Calculated properties

When a Li–Ti defect pair (LiAl–TiAl) in wurtzite AlN (No. 186) (charge -1, atom: Li with 4 N at 1.99 to 2.12 Å, part of the defect) is calculated with r2SCAN ΔSCF (remark: such values missed their lab check, which had only other elements), the core-level Li 1s binding-energy shift (relative to Li on Al's site at charge -2) is 0.64 eV, the initial-state part of the Li 1s shift (relative to Li on Al's site at charge -2) is 0.66 eV and the final-state (screening) part of the Li 1s shift (relative to Li on Al's site at charge -2) is -0.02 eV. When a Cu–Li defect pair (Cu<sub>Zn</sub>–Li<sub>i</sub>) in wurtzite ZnO (charge 0, atom: Li with 4 O at 1.86 to 2.17 Å, 1 Cu at 2.20 Å and 3 Zn at 2.44 to 2.61 Å, part of the defect) is calculated with r2SCAN ΔSCF (remark: such values missed their lab check, which had only other elements), the core-level Li 1s binding-energy shift (relative to Li on Zn's site at charge -1) is 0.94 eV, the initial-state part of the Li 1s shift (relative to Li on Zn's site at charge -1) is 1.37 eV and the final-state (screening) part of the Li 1s shift (relative to Li on Zn's site at charge -1) is -0.43 eV. When Lu on Hf's site next to interstitial Li in monoclinic HfO2 (P21/c) (charge 0, atom: Li with 5 O at 1.81 to 2.19 Å, 2 Hf at 2.44 to 2.83 Å and 1 Lu at 2.59 Å, part of the defect) is calculated with HSE06 ΔSCF on r2SCAN geometries (remark: such values missed their lab check, which had only other elements), the core-level Li 1s binding-energy shift (relative to Li on Hf's site at charge -3) is 0.96 eV. When Li on Be's site next to interstitial H in wurtzite BeO (P63mc) (charge 0, atom: Li with 1 H at 1.68 Å, 4 O at 1.73 to 1.87 Å and 3 Be at 2.16 to 2.19 Å, part of the defect) is calculated with PBEsol ΔSCF on r2SCAN geometries (remark: such values missed their lab check, which had only other elements), the core-level Li 1s binding-energy shift (relative to Li on Be's site at charge -1) is 1.25 eV.